Calculated properties

Formula; Space group; Functional; Result
K2Mn3Cl8; C2/m; HSE06; calculated VBM–CBM gap 5.12 eV
Sr3Mg2Al7; R-3m; r2SCAN; "absorption cross section per unit volume of a small sphere in water from 400 to 700 nm 14 μm²/μm³; absorption cross section per unit volume of a small sphere in water from 700 to 1350 nm 4.6 μm²/μm³"
Ni15Cu4Zn; P4/mmm; r2SCAN; "Ni 3d PDOS at EF (states/eV/Ni atom) 0.86; Cu 3d PDOS at EF (states/eV/Cu atom) 0.24; Zn 3d PDOS at EF (states/eV/Zn atom) 0.018"
Na₆PdP₂; R-3m, rhombohedral; r2SCAN; "effective mass of conduction electrons within the a–b plane 0.40 mₑ; electron effective mass along the c axis 1.0 mₑ"